First-principles data

Crystal	Space group	Case	Functional	Result	measured
y-Y₂Si₂O₇	-	(010) in-plane biaxial strain of +1%, no out-of-plane cell relaxation	r²SCAN	mean distance to the nearest neighbour 1.731 Å; shortest distance from O to its first shell of neighbours 1.611 Å; longest distance from O to its first shell of neighbours 1.684 Å	-
hexagonal KRb₂As	P6₃/mmc, #194	(0001) in-plane biaxial strain of +1%, no out-of-plane cell relaxation	HSE06	mean distance to the nearest neighbour 3.529 Å; shortest distance from Rb to its first shell of neighbours 3.614 Å; longest distance from Rb to its first shell of neighbours 3.902 Å	-
SrCu2O2	I41/amd	-	PBEsol	mean distance to the nearest neighbour 1.953 Å; lattice constant a 5.419 Å; mean distance from the Sr site to its 6 nearest neighbours 2.618 Å	a = 5.48 Å (single crystal, X-ray diffraction)
tetragonal Mo₂Co₄NbTa	P-4m2, #115	cell parameters taken from TaNbW₄Mo₂	r²SCAN	mean distance to the nearest neighbour 2.762 Å; mean distance from the Co site to its 8 nearest neighbours 2.766 Å	-
orthorhombic PbOsTi	Cmcm, #63	cell parameters taken from TiFePb	PBEsol	mean distance to the nearest neighbour 2.647 Å; mean distance from the Os site to its 11 nearest neighbours 2.811 Å	-
trigonal Mg₂HgS₂Te	P3m1, #156	uniaxial [0001] strain of +1%, laterally clamped	r²SCAN	mean distance to the nearest neighbour 2.539 Å; shortest distance from Te to its first shell of neighbours 2.716 Å; longest distance from Te to its first shell of neighbours 2.856 Å	-
SnSi4Ge4C	Cm	+2.25% biaxial strain in the (100) plane, other dimensions held	r²SCAN	mean distance to the nearest neighbour 2.268 Å; shortest distance from Ge to its first shell of neighbours 2.395 Å; longest distance from Ge to its first shell of neighbours 2.655 Å	-
15R-SiC	R3m	+1.6% uniaxial strain along [1-100], other dimensions held	r²SCAN	mean distance to the nearest neighbour 1.892 Å; shortest distance from C to its first shell of neighbours 1.891 Å; longest distance from C to its first shell of neighbours 1.905 Å	-
Pb2Cd2SeTe3	I4/mmm	on the lattice of Sn2Cd2SeTe3	r²SCAN	mean distance to the nearest neighbour 3.010 Å; mean distance from the Pb site to its 6 nearest neighbours 3.066 Å	-
IrCu12Ga3	P4/mmm	on the lattice of IrNi12Ga3	PBEsol	mean distance to the nearest neighbour 2.483 Å; mean distance from the Cu site to its 12 nearest neighbours 2.508 Å	-
zinc blende BeTe	-	uniaxial [110] strain of +2.4%, laterally clamped	HSE06	mean distance to the nearest neighbour 2.446 Å; shortest distance from Be to its first shell of neighbours 2.446 Å; longest distance from Be to its first shell of neighbours 2.469 Å	-
Cr5B3	I4/mcm	+1.12% shear strain between [001] and [100]	r²SCAN	mean distance to the nearest neighbour 2.073 Å; shortest distance from Cr to its first shell of neighbours 2.137 Å; longest distance from Cr to its first shell of neighbours 2.263 Å	-
rhombohedral AlRh₃Ni₃Ru	R3m, #160	cell parameters taken from RuNi₃Cu₃Al	r²SCAN	mean distance to the nearest neighbour 2.380 Å; mean distance from the Rh site to its 14 nearest neighbours 2.636 Å	-
rhombohedral In₂CdCs₄Cl₁₂	R-3m, #166	cell parameters taken from Cs₄CdBi₂Cl₁₂	r²SCAN	mean distance to the nearest neighbour 2.811 Å; mean distance from the In site to its 6 nearest neighbours 2.576 Å	-
monoclinic MoWSSe₃	Pm, #6	uniaxial [010] strain of +1.6%, laterally clamped	r2SCAN+D3(BJ)	mean distance to the nearest neighbour 2.467 Å; shortest distance from Mo to its first shell of neighbours 2.409 Å; longest distance from Mo to its first shell of neighbours 2.538 Å	-
monoclinic Hg₂SiGe₂	Cm, #8	cell parameters taken from Sn₂SiGe₂	r²SCAN	mean distance to the nearest neighbour 2.469 Å; mean distance from the Hg site to its 4 nearest neighbours 2.801 Å	-
monoclinic AlGa₆N₂As₅	Cm, #8	cell parameters taken from Ga₆AlN₂P₅	r²SCAN	mean distance to the nearest neighbour 2.167 Å; mean distance from the As site to its 4 nearest neighbours 2.348 Å	-
rhombohedral Al₃ScN₄	R3m, #160	(11-20) in-plane biaxial strain of -2.25%, no out-of-plane cell relaxation	HSE06	mean distance to the nearest neighbour 1.878 Å; shortest distance from Sc to its first shell of neighbours 1.981 Å; longest distance from Sc to its first shell of neighbours 2.096 Å	-
rhombohedral V₂Se₃Te	R3m, #160	cell parameters taken from Mo₂Se₃Te	rVV10	mean distance to the nearest neighbour 2.558 Å; mean distance from the V site to its 6 nearest neighbours 2.578 Å	-
monoclinic Pt₃SnTe₈	P2/m, #10	(010) in-plane biaxial strain of -4.5%, no out-of-plane cell relaxation	r²SCAN	mean distance to the nearest neighbour 2.690 Å; shortest distance from Sn to its first shell of neighbours 2.831 Å; longest distance from Sn to its first shell of neighbours 2.910 Å	-
trigonal ZrV₄S₁₀	P-3m1, #164	(0001) in-plane biaxial strain of -3%, no out-of-plane cell relaxation	r2SCAN+rVV10	mean distance to the nearest neighbour 2.382 Å; shortest distance from S to its first shell of neighbours 2.354 Å; longest distance from S to its first shell of neighbours 2.490 Å	-
orthorhombic Ru₅Ge	Cmmm, #65	[001]–[100] shear strain: +3%	r²SCAN	mean distance to the nearest neighbour 2.596 Å; shortest distance from Ge to its first shell of neighbours 2.634 Å; longest distance from Ge to its first shell of neighbours 2.781 Å	-
cubic SnRu₈Zr₄Ge₃	Pm-3m, #221	cell parameters taken from Ti₄Ru₈SnGe₃	r²SCAN	mean distance to the nearest neighbour 2.625 Å; mean distance from the Zr site to its 8 nearest neighbours 2.642 Å	-
cubic BiRuPb₂O₆	Fm-3m, #225	cell parameters taken from Ba₂RuBiO₆	HSE06	mean distance to the nearest neighbour 2.189 Å; mean distance from the Pb site to its 12 nearest neighbours 2.997 Å	-